DFT results

AgGaTiZn (Pmmm) | HSE12s | calculated band gap: 0.0 eV
YSc2InN4 (Pmm2), -2% biaxial strain in the (010) plane | SCAN0 | calculated band gap: 2.8 eV
Mg4S4SeTeZn2 (Cm) | DFT (PBEsol) | calculated band gap: 2.4 eV
AgAsBi2S2 (I-4m2), at 1 GPa | TASK | calculated band gap: 0.0 eV